Ti2MoPd (Fm-3m) / MS2 / average volume per atom: 15.3 Å³ per atom